First-principles data

| Formula | Space group | Case | Theory | Calculated band gap Eg [eV] | experiment |
|---|---|---|---|---|---|
| HgKRbP | P6₃mc | - | PBEsol | 0.0 | - |
| PtGeSi | Imm2 | - | PBEsol | 0.0 | - |
| BiLi₂K | R3̄m | - | r²SCAN0 | 1.6 | - |
| Mg₂BeO₃ | Imm2 | - | HISS | 6.9 | - |
| Zr₂NbS₃Te₃ | Cm | - | HSE06+D3(BJ) | 0.0 | - |
| TeS₂ (tellurium disulfide) | C2 | - | GW (G0W0 from HSE06) | 2.4 | - |
| Hg₃CdSeS₂Te | Cm | - | r2SCAN | 0.0 | - |
| Al₃AsSb₂ | I4̄m2 | (001) biaxial strain, ε = -3.6% | DD-RSH-CAM | 1.4 | - |
| NaNO₂ (sodium nitrite) | Imm2 | - | PBEsol | 2.4 | optical gap 3.14 eV (single crystal, 298 K, approximate, optical absorption edge) |
| HgCd₃MgTe₅ | R3m | - | optB88-vdW | 0.2 | - |
| chalcopyrite silver aluminum disulfide | - | uniaxial [001] strain of -1% | optB88-vdW | 2.0 | unstrained AgAlS2 (chalcopyrite, I-42d): band gap 3.13 eV |
| Sc₄SbTe₄ | C2/m | - | r2SCAN | 0.0 | - |